amorphous-phase InGaZnO<sub>4</sub>, Zn atom (bonded to 4 O; 3.45 Å from the defect) at an O vacancy (charge 0; the missing O was bonded to 2 In and 2 Zn; nearest metals In at 1.7 Å, Zn at 1.8 Å, In at 2.4 Å, Ga at 3.0 Å and Zn at 3.5 Å) by r2SCAN meta-GGA (remark: not checked against measurements; a learned potential made the glass; includes a lasting rearrangement of the glass; with the core hole its sign may differ) -> Zn 1s binding energy shift in the initial-state approximation, relative to the Zn mean in the pristine film 0.23 eV, defect-induced initial-state shift in the Zn 1s binding energy of the same atom -0.12 eV